First-principles data

AlAs(110) clean surface, neutral Be atom on Al's site, lateral cell area of 1.36 nm² | r2SCAN+rVV10 (remark: this method missed its lab check; may include the trapping of the dopant's carrier) | ΔE_seg(L6→L1, the top layer), negative for favourable segregation: -0.43 eV | segregation energy, 6th atomic layer → 2nd atomic layer (negative = favourable): -0.14 eV | segregation energy from the sixth atomic layer to the third atomic layer, negative if favourable: -0.04 eV | fourth-layer segregation energy, referenced to the sixth layer, negative if favourable: -0.02 eV
tetragonal PbTiO₃ (P4mm, No. 99), Pt-for-Ti substitution | r2SCAN | Bader charge on Pt for defect charge state q = 0: 1.66 e | Bader charge on Pt for defect charge state q = -2: 0.98 e | Bader charge on Pt for defect charge state q = -4: 0.10 e
wurtzite Al0.75Sc0.25N with Si on 6.25% of the cation sites and compensating vacancies on 2.08% of the cation sites, (0001) film at +3% biaxial strain, one quasi-random Al32Sc12Si3N48 cell, uniform polarization reversal through the layered hexagonal structure | HSE06 on r2SCAN+rVV10 geometries | computed Eg (at the transition state): 3.08 eV
gaseous SeH(NEt2), name: (diethylamido)hydridoselenium | binary-encounter-Bethe (BEB) theory on Hartree-Fock orbitals with an ωB97M-V threshold (remark: not checked against measurements) | total cross section for ionization by electron impact at 10 eV: 0.372 Å² | total cross section for ionization by electron impact at 12 eV: 1.14 Å² | total cross section for ionization by electron impact at 15 eV: 2.82 Å² | total cross section for ionization by electron impact at 20 eV: 6.61 Å² | total cross section for ionization by electron impact at 30 eV: 12.1 Å² | total cross section for ionization by electron impact at 50 eV: 16.6 Å²